First-principles data

Within DFT-r2SCAN, Ge incorporated on the Al sublattice (Ge(Al)) (site 2 of 4) in ordered In0.375Ga0.125Al0.5P in P3m1, #156 (substituted fraction x = 1/12) is found to have a lattice parameter along the a axis of 3.981 Å, a c-axis length of 26.16 Å, an average of the 4 shortest interatomic distances from the doping site of 2.455 Å and a volume change per atom of 0.213 %.
Within DFT-HSE06, a neutral Au-on-Ge antisite defect (Au(Ge)) (site 2 of 3) in AuIr3Ca2Ge4 in P-4m2, #115 (relative to the pure elements, supercell of 30 atoms) (remark: doubtful: it includes the strain energy of another functional's geometry) is found to have a formation energy E_f of 1.6 eV.
IrRu2Sc3 in P-3m1, #164 was studied in DFT-r2SCAN, where its lattice parameter along the a axis equals 4.523 Å, its c-axis length equals 11.06 Å, its ρ equals 8.968 g/cm³, its average nearest-neighbour interatomic distance equals 2.753 Å and its shortest interatomic distance equals 2.742 Å.
A (11-20)-oriented surface of Zn2HgBeS4 in R3m, #160 (3.8 Å thin film) was studied in DFT-PBEsol, where its surface energy per unit area equals 0.3 J m-2.